Simulation summary

transition-state theory on optB88-vdW//r²SCAN+rVV10 predicts that MoCl5 adsorbed on a full inhibitor layer of pyridine (bound by pyridine → C5H4N* + ½ H2; 4.6 per nm²), less one molecule per cell, on clean Mo(110) (simulation cell cross-section 1.54 nm²) (remark: not checked against measurements; the adsorbed precursor is ionized, so this holds only at about one per cell; with estimated vibrations) has an Arrhenius activation energy for molecular desorption (400 °C) of 2.15 eV, a log10 of the rate constant for non-dissociative desorption in s⁻¹ at 250 °C of -3.9, a log10 of the rate constant for non-dissociative desorption in s⁻¹ at 400 °C of 0.7 and a log10 of the rate constant for non-dissociative desorption in s⁻¹ at 550 °C of 3.6.

transition-state theory on ωB97M-V//r²SCAN+rVV10 gives methylsilane adsorbed on amorphous Al2O3 with 7.2 OH per nm² (1.11 nm² cell) (remark: not checked against measurements; includes a surface proton's move; one patch of a glass that a learned potential made; the slab has a lower form) an Arrhenius activation energy for molecular desorption (250 °C) of 0.48 eV, a log10 of the rate constant for non-dissociative desorption in s⁻¹ at 150 °C of 9.9, a log10 of the rate constant for non-dissociative desorption in s⁻¹ at 250 °C of 11.0, a log10 of the rate constant for non-dissociative desorption in s⁻¹ at 350 °C of 11.8 and a log10 of the rate constant for non-dissociative desorption in s⁻¹ at 450 °C of 12.3.

transition-state theory on r²SCAN+rVV10 predicts that PH3 adsorbed on a-SiO2 with a surface OH coverage of 4.1 per nm² (simulation cell cross-section 1.45 nm²) (remark: not checked against measurements; one patch of a glass that a learned potential made; the slab has a lower form) has an Arrhenius activation energy for molecular desorption (250 °C) of 0.36 eV, a lg(A/s⁻¹) for desorption of the undissociated molecule, T = 250 °C of 14.7, a log10 of the rate constant for non-dissociative desorption in s⁻¹ at 150 °C of 10.4, a log10 of the rate constant for non-dissociative desorption in s⁻¹ at 250 °C of 11.3, a log10 of the rate constant for non-dissociative desorption in s⁻¹ at 350 °C of 11.8 and a log10 of the rate constant for non-dissociative desorption in s⁻¹ at 450 °C of 12.2.

transition-state theory on optB88-vdW//r²SCAN+rVV10 predicts that RuO4 adsorbed on AlN(0001) with every outermost Al atom capped, 75% by NH2 and 25% by NH3 (simulation cell cross-section 1.00 nm²) (remark: not checked against measurements; the polar slab has an unscreened field) has an Arrhenius activation energy for molecular desorption (250 °C) of 0.43 eV, a log10 of the rate constant for non-dissociative desorption in s⁻¹ at 150 °C of 10.0, a log10 of the rate constant for non-dissociative desorption in s⁻¹ at 250 °C of 11.0, a log10 of the rate constant for non-dissociative desorption in s⁻¹ at 350 °C of 11.6 and a log10 of the rate constant for non-dissociative desorption in s⁻¹ at 450 °C of 12.1.

transition-state theory on r²SCAN+rVV10 predicts that dichlorobis(cyclopentadienyl)hafnium adsorbed on β-Si3N4(0001) with 6.0 OH and 6.0 NH per nm² (1.50 nm² cell) (remark: not checked against measurements; the slab has a lower form) has an Arrhenius activation energy for molecular desorption (250 °C) of 0.67 eV, a lg(A/s⁻¹) for desorption of the undissociated molecule, T = 250 °C of 17.8, a log10 of the rate constant for non-dissociative desorption in s⁻¹ at 150 °C of 9.8, a log10 of the rate constant for non-dissociative desorption in s⁻¹ at 250 °C of 11.3, a log10 of the rate constant for non-dissociative desorption in s⁻¹ at 350 °C of 12.3 and a log10 of the rate constant for non-dissociative desorption in s⁻¹ at 450 °C of 13.0.

transition-state theory on rev-vdW-DF2//r²SCAN+rVV10 gives H2O adsorbed on a full inhibitor layer of bis(dimethylamino)dimethylsilane (bound by SiMe2(NMe2)2 + H* → SiC4H12N* + C2H7N; 1.4 per nm²) on Cu2O(100) with 5.6 bridging OH per nm² (a model of copper's native oxide) (1.43 nm² cell) (remark: r2SCAN+rVV10 missed its lab check on layers' densities and losses) an Arrhenius activation energy for molecular desorption (250 °C) of 0.44 eV, a log10 of the rate constant for non-dissociative desorption in s⁻¹ at 150 °C of 10.8, a log10 of the rate constant for non-dissociative desorption in s⁻¹ at 250 °C of 11.8, a log10 of the rate constant for non-dissociative desorption in s⁻¹ at 350 °C of 12.5 and a log10 of the rate constant for non-dissociative desorption in s⁻¹ at 450 °C of 12.9.

transition-state theory on r²SCAN+rVV10 gives MoO2Cl2 adsorbed on a full inhibitor layer of bis(dimethylamino)dimethylsilane (bound by SiMe2(NMe2)2 → SiC6H17N2* + ½ H2; 1.9 per nm²) on clean Ru(0001) (simulation cell cross-section 1.57 nm²) (remark: not checked against measurements; it binds more strongly between the inhibitors; the adsorbed precursor is ionized, so this holds only at about one per cell; with estimated vibrations) an Arrhenius activation energy for molecular desorption (400 °C) of 0.97 eV, a lg(A/s⁻¹) for desorption of the undissociated molecule, T = 400 °C of 16.4, a log10 of the rate constant for non-dissociative desorption in s⁻¹ at 250 °C of 7.1, a log10 of the rate constant for non-dissociative desorption in s⁻¹ at 400 °C of 9.2 and a log10 of the rate constant for non-dissociative desorption in s⁻¹ at 550 °C of 10.5.

transition-state theory on HSE06-D3(BJ)//r²SCAN+rVV10 predicts that SnCl4 adsorbed on amorphous HfO2 with 6.7 OH per nm² (1.19 nm² cell) (remark: not checked against measurements; one patch of a glass that a learned potential made) has an Arrhenius activation energy for molecular desorption (250 °C) of 2.16 eV, a log10 of the rate constant for non-dissociative desorption in s⁻¹ at 150 °C of -7.9, a log10 of the rate constant for non-dissociative desorption in s⁻¹ at 250 °C of -2.9, a log10 of the rate constant for non-dissociative desorption in s⁻¹ at 350 °C of 0.4 and a log10 of the rate constant for non-dissociative desorption in s⁻¹ at 450 °C of 2.8.

transition-state theory on optB88-vdW//r²SCAN+rVV10 gives HfCl4 adsorbed on a full inhibitor layer of acetylacetone (enol) (bound by Hacac → C5H7O2* + ½ H2; 2.7 per nm²), less one molecule per cell, on bare Co(0001) (1.47 nm² cell) (remark: not checked against measurements; with estimated vibrations) an Arrhenius activation energy for molecular desorption (250 °C) of 1.97 eV, a log10 of the rate constant for non-dissociative desorption in s⁻¹ at 150 °C of -5.9, a log10 of the rate constant for non-dissociative desorption in s⁻¹ at 250 °C of -1.4 and a log10 of the rate constant for non-dissociative desorption in s⁻¹ at 350 °C of 1.6.

transition-state theory on r²SCAN+rVV10 predicts that tricarbonyl(trimethylenemethane)ruthenium adsorbed on a full inhibitor layer of (dimethylamino)trimethylsilane (bound by SiMe3(NMe2) → SiC3H9* + C2H6N*; 1.3 per nm²), less one molecule per cell, on clean TiSi2(001) with the C54 structure (simulation cell cross-section 1.57 nm²) (remark: not checked against measurements; the adsorbed molecule has taken so much charge that it has all but reacted; the slab has a lower form; with estimated vibrations) has an Arrhenius activation energy for molecular desorption (250 °C) of 3.14 eV, a lg(A/s⁻¹) for desorption of the undissociated molecule, T = 250 °C of 19.2, a log10 of the rate constant for non-dissociative desorption in s⁻¹ at 150 °C of -18.2, a log10 of the rate constant for non-dissociative desorption in s⁻¹ at 250 °C of -11.0 and a log10 of the rate constant for non-dissociative desorption in s⁻¹ at 350 °C of -6.2.

transition-state theory on optB88-vdW//r²SCAN+rVV10 predicts that MoCl5 adsorbed on a full inhibitor layer of butanethiol (bound by BuSH + OH* → C4H9S* + H2O; 2.7 per nm²) on amorphous TiO2 with 4.1 OH per nm² (1.46 nm² cell) (remark: not checked against measurements; one patch of a glass that a learned potential made; with estimated vibrations) has an Arrhenius activation energy for molecular desorption (400 °C) of 1.59 eV, a log10 of the rate constant for non-dissociative desorption in s⁻¹ at 250 °C of 3.3, a log10 of the rate constant for non-dissociative desorption in s⁻¹ at 400 °C of 6.7 and a log10 of the rate constant for non-dissociative desorption in s⁻¹ at 550 °C of 8.8.

transition-state theory on rev-vdW-DF2//r²SCAN+rVV10 gives tetrakis(ethylmethylamido)hafnium adsorbed on a full inhibitor layer of 3-hexyne (bound by hexyne → C6H9* + ½ H2; 2.7 per nm²), less one molecule per cell, on clean Cu(111) (simulation cell cross-section 1.48 nm²) (remark: not checked against measurements; with estimated vibrations) an Arrhenius activation energy for molecular desorption (250 °C) of 0.80 eV, a log10 of the rate constant for non-dissociative desorption in s⁻¹ at 150 °C of 10.9 and a log10 of the rate constant for non-dissociative desorption in s⁻¹ at 250 °C of 12.8.

transition-state theory on r²SCAN+rVV10 gives tricarbonyl(trimethylenemethane)ruthenium adsorbed on a full inhibitor layer of trimethoxy(propyl)silane (bound by Si(nPr)(OMe)3 → SiC5H13O2* + CH3O*; 1.7 per nm²), less one molecule per cell, on TiN(100) (clean surface) (simulation cell cross-section 1.78 nm²) (remark: not checked against measurements; with estimated vibrations) an Arrhenius activation energy for molecular desorption (250 °C) of 1.70 eV, a lg(A/s⁻¹) for desorption of the undissociated molecule, T = 250 °C of 19.3, a log10 of the rate constant for non-dissociative desorption in s⁻¹ at 150 °C of -0.9, a log10 of the rate constant for non-dissociative desorption in s⁻¹ at 250 °C of 3.0 and a log10 of the rate constant for non-dissociative desorption in s⁻¹ at 350 °C of 5.6.

transition-state theory on r²SCAN+rVV10 predicts that bis(ethylbenzene)molybdenum adsorbed on a full inhibitor layer of butanethiol (bound by BuSH → C4H9* + S* + ½ H2; 2.7 per nm²), less one molecule per cell, on bare W(110) (1.48 nm² cell) (remark: not checked against measurements; a structure isn't fully relaxed; with estimated vibrations) has an Arrhenius activation energy for molecular desorption (250 °C) of 1.12 eV, a lg(A/s⁻¹) for desorption of the undissociated molecule, T = 250 °C of 18.4, a log10 of the rate constant for non-dissociative desorption in s⁻¹ at 150 °C of 5.1, a log10 of the rate constant for non-dissociative desorption in s⁻¹ at 250 °C of 7.7 and a log10 of the rate constant for non-dissociative desorption in s⁻¹ at 350 °C of 9.4.

transition-state theory on HSE06-D3(BJ)//r²SCAN+rVV10 predicts that trimethoxy(propyl)silane adsorbed on a-Ta2O5 with a surface OH coverage of 4.7 per nm² (simulation cell cross-section 1.27 nm²) (remark: not checked against measurements; one patch of a glass that a learned potential made; the slab has a lower form) has an Arrhenius activation energy for molecular desorption (250 °C) of 1.59 eV, a log10 of the rate constant for non-dissociative desorption in s⁻¹ at 150 °C of 2.7, a log10 of the rate constant for non-dissociative desorption in s⁻¹ at 250 °C of 6.3, a log10 of the rate constant for non-dissociative desorption in s⁻¹ at 350 °C of 8.7 and a log10 of the rate constant for non-dissociative desorption in s⁻¹ at 450 °C of 10.5.

transition-state theory on rev-vdW-DF2//r²SCAN+rVV10 predicts that bis(ethylcyclopentadienyl)ruthenium adsorbed on a full inhibitor layer of trimethoxy(propyl)silane (bound by Si(nPr)(OMe)3 + H* → SiC5H13O2* + CH4O; 2.0 per nm²), less one molecule per cell, on amorphous WO3 with an OH density of 4.1 nm⁻², as a model of native W oxide (simulation cell cross-section 1.46 nm²) (remark: not checked against measurements; one patch of a glass that a learned potential made; with estimated vibrations) has an Arrhenius activation energy for molecular desorption (250 °C) of 0.88 eV, a log10 of the rate constant for non-dissociative desorption in s⁻¹ at 150 °C of 7.7, a log10 of the rate constant for non-dissociative desorption in s⁻¹ at 250 °C of 9.7 and a log10 of the rate constant for non-dissociative desorption in s⁻¹ at 350 °C of 11.1.

transition-state theory on HSE06-D3(BJ)//r²SCAN+rVV10 predicts that B2H6 adsorbed on adsorbate-free Si0.5Ge0.5(100) with p(2×2) dimer buckling (simulation cell cross-section 1.22 nm²) (remark: not checked against measurements; one random arrangement of the alloy) has an Arrhenius activation energy for molecular desorption (250 °C) of 0.41 eV, a log10 of the rate constant for non-dissociative desorption in s⁻¹ at 150 °C of 10.4, a log10 of the rate constant for non-dissociative desorption in s⁻¹ at 250 °C of 11.4, a log10 of the rate constant for non-dissociative desorption in s⁻¹ at 350 °C of 12.0 and a log10 of the rate constant for non-dissociative desorption in s⁻¹ at 450 °C of 12.4.

transition-state theory on optB88-vdW//r²SCAN+rVV10 predicts that HfCl4 adsorbed on a full inhibitor layer of butylphosphonic acid (bound by BuPO3H2 + OH* → PC4H10O3* + H2O; 3.4 per nm²), less one molecule per cell, on amorphous MoO3 surface bearing 4.1 OH groups per square nanometer, a model of the native oxide on Mo metal (simulation cell cross-section 1.46 nm²) (remark: not checked against measurements; one patch of a glass that a learned potential made; the reference layer relaxed to a lower form; with estimated vibrations) has an Arrhenius activation energy for molecular desorption (250 °C) of 1.37 eV, a log10 of the rate constant for non-dissociative desorption in s⁻¹ at 150 °C of 1.4, a log10 of the rate constant for non-dissociative desorption in s⁻¹ at 250 °C of 4.6 and a log10 of the rate constant for non-dissociative desorption in s⁻¹ at 350 °C of 6.7.

transition-state theory on HSE06-D3(BJ)//r²SCAN+rVV10 gives butanethiol adsorbed on hydroxylated (0001) surface of wurtzite ZnO with 5.6 bridging OH groups per nm² (simulation cell cross-section 1.08 nm²) (remark: not checked against measurements; includes a rearrangement of the surface; the polar slab has an unscreened field) an Arrhenius activation energy for molecular desorption (250 °C) of 0.80 eV, a log10 of the rate constant for non-dissociative desorption in s⁻¹ at 150 °C of 7.7, a log10 of the rate constant for non-dissociative desorption in s⁻¹ at 250 °C of 9.6, a log10 of the rate constant for non-dissociative desorption in s⁻¹ at 350 °C of 10.8 and a log10 of the rate constant for non-dissociative desorption in s⁻¹ at 450 °C of 11.7.

transition-state theory on rev-vdW-DF2//r²SCAN+rVV10 predicts that acetic acid adsorbed on wurtzite CoO(0001) with 5.7 bridging OH per nm² (a model of native cobalt oxide) (simulation cell cross-section 1.40 nm²) (remark: not checked against measurements; this method nearly closes the oxide's gap) has an Arrhenius activation energy for molecular desorption (250 °C) of 0.60 eV, a log10 of the rate constant for non-dissociative desorption in s⁻¹ at 150 °C of 10.1, a log10 of the rate constant for non-dissociative desorption in s⁻¹ at 250 °C of 11.5, a log10 of the rate constant for non-dissociative desorption in s⁻¹ at 350 °C of 12.5 and a log10 of the rate constant for non-dissociative desorption in s⁻¹ at 450 °C of 13.1.